Crystal & Space group & Case & Functional & Result \\
\hline
tetragonal WSi2 & I4/mmm & Sn_{Si}, site fraction 1/18 & PBEsol & lattice constant a 3.229 Å; lattice constant c 7.892 Å; mean distance from the doped site to its 10 nearest neighbours 2.696 Å; change in volume per atom 2.503 % \\
Ga2AlSb3 & P3m1 & Zn_{Ga} (site 1 of 2), 25% Zn doping & PBE & lattice constant a 4.393 Å; lattice constant c 10.71 Å; mean distance from the doped site to its 4 nearest neighbours 2.664 Å; change in volume per atom -0.893 % \\
TiHfCN & R-3m & B_{C}, 12.5% B doping & PBEsol & lattice constant a 3.137 Å; lattice constant c 30.51 Å; mean distance from the doped site to its 6 nearest neighbours 2.240 Å; change in volume per atom 0.673 % \\
WVC2 & Pmm2 & B_{C} (next to 4 V and 2 W), 12.5% B doping & PBE & lattice constant a 2.799 Å; lattice constant b 2.888 Å; lattice constant c 4.993 Å; mean distance from the doped site to its 6 nearest neighbours 2.206 Å; change in volume per atom 1.281 % \\